Simulation summary

[DFT-r2SCAN] WMoGeSi3 (Amm2), -2.25% uniaxial strain along [010], other dimensions held (remark: doubtful): density of states within about 0.2 eV of the Fermi level = 0.083 states/eV per atom
[DFT (LDA)] ReSSe (P-3m1), in the unit cell of WSSe: density of states within about 0.2 eV of the Fermi level = 0.693 states/eV per atom